Calculated properties

| compound | symmetry | functional | result |
|---|---|---|---|
| NaPb<sub>2</sub>GaO<sub>6</sub> | R3 | r²SCAN | shortest Ga–O distance 1.98 Å; shortest Pb–O distance 2.11 Å; shortest Na–O distance 2.23 Å |
| MgRu<sub>2</sub>Ge | Cmcm | r²SCAN | shortest Ru–Ge distance 2.43 Å; shortest Mg–Ru distance 2.77 Å |
| CsTl<sub>2</sub>MoCl<sub>6</sub> | P2<sub>1</sub>/c | r2SCAN+U+rVV10 | shortest Mo–Cl distance 2.47 Å; shortest Tl–Cl distance 3.06 Å; shortest Cs–Cl distance 3.35 Å |
| LaMg<sub>9</sub>Pd<sub>3</sub> | C2/m | r²SCAN | shortest Mg–Pd distance 2.76 Å; shortest La–Mg distance 3.36 Å |
| PbPaCl6 | P-31c | r2SCAN+rVV10 | shortest Pa–Cl distance 2.65 Å; shortest Pb–Cl distance 2.88 Å |
| U<sub>2</sub>ReSi<sub>3</sub> | P6<sub>3</sub>/mmc | r²SCAN | nearest-neighbour spacing d(U–U) 2.53 Å; shortest Re–Si distance 2.55 Å |
| DyPtSn | P-62m | r²SCAN | shortest Pt–Sn distance 2.78 Å; shortest Dy–Pt distance 3.02 Å |
| Ti<sub>4</sub>Mn<sub>2</sub>In<sub>5</sub> | P2/m | r²SCAN | shortest Ti–Mn distance 2.59 Å; shortest Mn–In distance 2.77 Å; shortest Ti–In distance 2.96 Å |
| PrCdGa | P-62m | r²SCAN | shortest Cd–Ga distance 2.86 Å; shortest Pr–Ga distance 3.13 Å |
| ScNbRu2 | Fm-3m | r²SCAN | shortest Nb–Ru distance 2.74 Å; shortest Sc–Ru distance 2.74 Å |
| Sr<sub>2</sub>Pd<sub>3</sub>In<sub>5</sub> | Cmc2<sub>1</sub> | r²SCAN | shortest Pd–In distance 2.74 Å; shortest Sr–Pd distance 2.95 Å |
| Y<sub>2</sub>CuGa | Fm-3m | r²SCAN | shortest Y–Cu distance 3.06 Å; shortest Y–Ga distance 3.06 Å |
| HfPd<sub>7</sub>P<sub>2</sub> | I4/mmm | r²SCAN | shortest Pd–P distance 2.44 Å; shortest Hf–Pd distance 2.83 Å; nearest-neighbour spacing d(Pd–Pd) 2.83 Å |
| CoPt<sub>3</sub>O<sub>8</sub> | R-3m | r2SCAN+rVV10 | shortest Co–O distance 1.91 Å; shortest Pt–O distance 2.00 Å |
| Cu<sub>3</sub>Au<sub>13</sub> | Amm2 | r²SCAN | shortest Cu–Au distance 2.73 Å; nearest-neighbour spacing d(Au–Au) 2.78 Å |
| MgRhZn<sub>4</sub> | F-43m | r²SCAN | nearest-neighbour spacing d(Zn–Zn) 2.46 Å; shortest Rh–Zn distance 2.89 Å; shortest Mg–Zn distance 2.90 Å |
| La<sub>4</sub>RhSn<sub>8</sub> | Pmm2 | r²SCAN | shortest Rh–Sn distance 2.59 Å; nearest-neighbour spacing d(Sn–Sn) 2.91 Å; shortest La–Sn distance 3.31 Å |
| Cs<sub>4</sub>U<sub>2</sub>V<sub>2</sub>O<sub>13</sub> | Pmmn | r²SCAN | shortest V–O distance 1.64 Å; shortest U–O distance 1.85 Å; shortest Cs–O distance 3.10 Å |
| NpAsTe | P21/m | r2SCAN+rVV10 | nearest-neighbour spacing d(As–As) 2.74 Å; shortest Np–As distance 3.07 Å; shortest Np–Te distance 3.13 Å |
| La<sub>8</sub>Co<sub>2</sub>S | C2/m | r²SCAN | shortest La–Co distance 2.75 Å; shortest La–S distance 2.87 Å |
| C24H16Cu4N30 | P-1 | r2SCAN+rVV10 | shortest C–H distance 1.08 Å; nearest-neighbour spacing d(N–N) 1.15 Å; shortest C–N distance 1.33 Å; shortest Cu–N distance 1.94 Å |
| AgBe4SbO7 | P63mc | r²SCAN | shortest Be–O distance 1.64 Å; shortest Sb–O distance 1.98 Å; shortest Ag–O distance 2.72 Å |
| Ca<sub>4</sub>Bi<sub>6</sub>O<sub>13</sub> | Amm2 | r²SCAN | shortest Bi–O distance 2.05 Å; shortest Ca–O distance 2.37 Å |
| lanthanum gold nitride La6AuN | R-3, rhombohedral | r²SCAN | shortest La–N distance 2.56 Å; shortest La–Au distance 3.04 Å |